First-principles data

ordered Ga₀.₅Al₀.₅P (space group P3m1), Sn replacing P (next to 3 Al and 1 Ga), 1 out of 18 by PBEsol → ΔE_sub 2.83 eV
PtSTe (space group P3̄m1), Cl replacing Te, 1 out of 8 by PET-MAD-S 1.6 (machine-learned potential) (remark: doubtful: it includes the strain energy of another functional's geometry) → ΔE_sub -0.70 eV
wurtzite GaAs (space group P63mc), Sc substituting for Ga, 1 in 24 by r2SCAN+rVV10 (remark: doubtful: it includes the strain energy of another functional's geometry) → ΔE_sub -0.76 eV
Si₂GeN₄ (space group P2₁/m), Se replacing N (site 3 of 4), 1 out of 16 by SevenNet-l3i5 (machine-learned potential) → ΔE_sub 3.59 eV